Simulation summary

monoclinic ZrO2 in P21/c, Ge on Zr's site next to Hf on Zr's site, charge -1, spin 1/2, about C1 symmetry, nucleus: Zr with 7 O at 2.04 to 2.28 Å, 3.65 Å from the atom with the most spin by DD-PBE0 on HSE06 geometries (remark: this charge is never the stable one; the isotropic part lacks core polarization) => b(⁹¹Zr) (axial hf coupling, A∥ = a + 2b) -1.46 MHz
hafnium zirconate in Pc, Ti replacing Hf next to Al replacing Zr, polar orthorhombic phase, Hf and Zr in alternate (001) planes, charge 0, spin 1/2, about C1 symmetry, nucleus: Zr with 7 O at 2.03 to 2.46 Å, 2.46 Å from the atom with the most spin by DD-PBE0 on HSE06 geometries (remark: a lower, rearranged state exists; the isotropic part lacks core polarization) => b(⁹¹Zr) (axial hf coupling, A∥ = a + 2b) -0.20 MHz
quartz (silicon(IV) oxide) in P3221, Zr replacing Si next to P replacing Si, charge 0, spin 1/2, about C1 symmetry, nucleus: Zr with 5 O at 1.92 to 2.76 Å, part of the defect, 3.15 Å from the atom with the most spin by DD-PBE0 on HSE06 geometries (remark: this charge is never the stable one; the isotropic part lacks core polarization) => b(⁹¹Zr) (axial hf coupling, A∥ = a + 2b) 0.26 MHz